cubic strontium zirconium titanium oxide (Sr2ZrTiO6) [Fm-3m, #225] (-1% [001] uniaxial strain) was studied in DFT-PBE, where its computed minimum direct energy gap equals 2.387 eV.
Within DFT-PBE, orthorhombic barium lanthanum silver oxide (Ba2LaAg3O7) [Pmmm, #47] is found to have a density of electronic states g(E) within roughly 0.4 eV on either side of the Fermi level of 0.225 states/eV per atom.
Within DFT-PBEsol, tetragonal gallium aluminum arsenide (Ga4AlAs5) [I-4, #82] ((001) plane strained biaxially by -2.4%, remaining dimensions unchanged) is found to have a computed minimum direct energy gap of 1.014 eV. In experiments on Al0.2Ga0.8As (alloy, F-43m), the band gap is 1.76 eV (film, low temperature, -400 mV bias, photocurrent onset).
Within DFT (LDA), wurtzite GaN is found to have a bulk modulus of 199 GPa. In experiments on it, the bulk modulus is 210 GPa (wurtzite, 300 K, adiabatic, from the measured elastic constants).